fourfold vacancy beside Sc and Y in HfO2 at Δμ(O) = −4.15 eV by VASP (PBEsol, Makov-Payne) -> depth of the first electron 1.20 eV, relaxation energy of the first electron 1.00 eV